Simulation summary

crystal & symmetry & system & method & result & measured \\
\hline
Rb3Lu2Sc7Te12 & C2/m & - & GGA-PBEsol & bulk elastic modulus 43 GPa & - \\
SrMgCdP2 & P21/m & (201) surface & GGA-PBEsol & surface energy 0.57 J m-2 & - \\
tetragonal Ba$_{2}$HgTe$_{2}$ & P4/nmm & - & r2SCAN+rVV10 & atomic volume 39.4 Å3/atom & - \\
wurtzite AlAs & P63mc & - & r²SCAN & crystal density 3.70 g/cc; energy above the convex hull of competing phases 6 meV atom⁻¹; E$_{coh}$ per atom 3.85 eV per atom & AlAs (F-43m): cohesive energy 3.78 eV per atom; AlAs (zincblende, F-43m): density 3.76 g/cm³ \\
monoclinic Mg$_{9}$W$_{12}$(OH)$_{2}$S$_{24}$Br$_{16}$ (001) & C2 & - & r²SCAN & surface energy 0.02 J m-2 & - \\
triclinic Na$_{6}$Mg(SO$_{4}$)$_{4}$ & P1 & - & r2SCAN+rVV10 & energy above the convex hull of competing phases 29 meV atom⁻¹ & - \\
triclinic Mg$_{2}$Hf$_{5}$O$_{12}$ & P$\bar{1}$ & - & r2SCAN, of the electrons alone, at long wavelengths & Δn 0.066; refraction index 2.029 & - \\
monoclinic Pt$_{4}$GaAlGe$_{2}$ & Pm & - & r²SCAN & magnetic moment per atom 0.00 μB/atom & - \\
orthorhombic LaNiIr & Imma & - & r²SCAN & atomic volume 17.6 Å3/atom & - \\
rhombohedral BeB$_{2}$O$_{4}$ & R$\bar{3}$ & - & r²SCAN & crystal density 3.16 g/cc; energy above the convex hull of competing phases -25 meV atom⁻¹; E$_{coh}$ per atom 6.64 eV per atom & - \\
RbTe2Se & R3m & - & r2SCAN+rVV10 & magnetic moment per atom 0.00 μB/atom & - \\
monoclinic BiCuO$_{2}$ & P2/c & - & r2SCAN+U+rVV10 & E$_{f}$ -0.96 eV per atom & - \\
orthorhombic GdScO$_{3}$ & - & - & r²SCAN & crystal density 6.65 g/cc; energy above the convex hull of competing phases -6 meV atom⁻¹; E$_{coh}$ per atom 7.10 eV per atom & density 6.638 g/cm³ (perovskite, from unit-cell volume) \\
tetragonal La$_{2}$MoO$_{6}$ & I$\bar{4}$2m & - & HSE & low-frequency dielectric constant 14.3 & - \\
rhombohedral Y$_{2}$WIr$_{3}$ (21$\bar{3}$1) & R$\bar{3}$m & - & r²SCAN & workfunction 3.55 eV & - \\
tetragonal Li$_{2}$Ca$_{2}$Pd$_{2}$H & P$\bar{4}$m2 & - & r²SCAN & E$_{f}$ -0.41 eV per atom & - \\